With r2SCAN, we obtain for Si segregated to a substitutional site at the Σ5 (310)[001] STGB in fcc Cu (one Si atom per 0.20 nm² of boundary, pulled along its normal at 0 K with the lateral lattice held, 40-site bicrystal 3.6 Å across at its narrowest with boundaries 12 Å apart, strain counted from the clean bicrystal's length, tension positive) a normal stress under 0% tensile strain of 0.1 GPa, a normal stress under 3% tensile strain of 5.6 GPa, a normal stress under 6% tensile strain of 10.2 GPa, a normal stress under 9% tensile strain of 13.7 GPa, a normal stress under 12% tensile strain of 15.0 GPa and a normal stress under 12.75% tensile strain of 14.4 GPa.